At the transition-state theory on r2SCAN+rVV10 level, a lone copper adatom at a B step on Cu(111) whose edge has germanium in every second site (remark: this method missed its lab check on barriers; the added element's arrangement is assumed; only a scale, as the barrier is under 3 kT) shows a rate per path of hopping on the terrace (250 °C) of 2.1e+11 s⁻¹ and a rate per path of hopping on the terrace (400 °C) of 3.5e+11 s⁻¹.
According to transition-state theory on PBEsol with r2SCAN+rVV10's prefactor, a lone Co adatom at a square-microfaceted A step on Al(111) (remark: the same calculation in r2SCAN+rVV10 missed its lab check on barriers; the adatom is metastable, as it's lower once it enters or rearranges the surface) has a rate per path of hopping on the terrace (25 °C) of 4.1e+08 s⁻¹, a rate per path of hopping on the terrace (100 °C) of 2.5e+09 s⁻¹, a rate per path of hopping on the terrace (250 °C) of 2e+10 s⁻¹ and a rate per path of hopping on the terrace (400 °C) of 6.3e+10 s⁻¹.
According to transition-state theory on RPBE with r2SCAN+rVV10's prefactor, an Mo self-adatom at a close-packed step on Mo(110), Bi impurities filling alternate edge positions (remark: the same calculation in r2SCAN+rVV10 missed its lab check on barriers; the adatom is metastable, as it's lower once it enters or rearranges the surface; the added element's arrangement is assumed) has a rate per path of hopping on the terrace (25 °C) of 2600 s⁻¹, a rate per path of hopping on the terrace (100 °C) of 160000 s⁻¹, a rate per path of hopping on the terrace (250 °C) of 1.7e+07 s⁻¹ and a rate per path of hopping on the terrace (400 °C) of 2.3e+08 s⁻¹.
According to transition-state theory on PBEsol, a single Cu adatom at a B step (with a triangular microfacet) of Rh(111) (remark: the same calculation in r2SCAN+rVV10 missed its lab check on barriers; only a scale, as the barrier is under 3 kT) has a rate per path of hopping on the terrace (250 °C) of 1.1e+11 s⁻¹ and a rate per path of hopping on the terrace (400 °C) of 2.1e+11 s⁻¹.
According to transition-state theory on r2SCAN+rVV10 with RPBE's prefactor, a lone Cu adatom at a square-microfaceted A step on Co(0001) (remark: this method missed its lab check on barriers; only a scale, as the barrier is under 3 kT) has a rate per path of hopping on the terrace (25 °C) of 8.3e+10 s⁻¹, a rate per path of hopping on the terrace (100 °C) of 1.5e+11 s⁻¹, a rate per path of hopping on the terrace (250 °C) of 3e+11 s⁻¹ and a rate per path of hopping on the terrace (400 °C) of 4.3e+11 s⁻¹.
At the transition-state theory on r2SCAN+rVV10 level, a single Ir adatom at an A step (with a square microfacet), with Al in every second site of its edge, of Ir(111) (remark: this method missed its lab check on barriers; the adatom is metastable, as it's lower once it enters or rearranges the surface; the added element's arrangement is assumed) shows a rate per path of hopping on the terrace (25 °C) of 7.5e+06 s⁻¹, a rate per path of hopping on the terrace (100 °C) of 9.6e+07 s⁻¹, a rate per path of hopping on the terrace (250 °C) of 1.7e+09 s⁻¹ and a rate per path of hopping on the terrace (400 °C) of 8.8e+09 s⁻¹.
At the transition-state theory on PBEsol level, an individual Cu adatom at the Ru(0001) B-step with triangular microfacets (remark: the same calculation in r2SCAN+rVV10 missed its lab check on barriers; only a scale, as the barrier is under 3 kT) shows a rate per path of hopping on the terrace (250 °C) of 1.1e+11 s⁻¹ and a rate per path of hopping on the terrace (400 °C) of 2.1e+11 s⁻¹.
At the transition-state theory on RPBE with PBEsol's prefactor level, a single Mo adatom at a close-packed step of Ta(110) (remark: the same calculation in r2SCAN+rVV10 missed its lab check on barriers) shows a rate per path of hopping on the terrace (25 °C) of 900 s⁻¹, a rate per path of hopping on the terrace (100 °C) of 70000 s⁻¹, a rate per path of hopping on the terrace (250 °C) of 9.9e+06 s⁻¹ and a rate per path of hopping on the terrace (400 °C) of 1.6e+08 s⁻¹.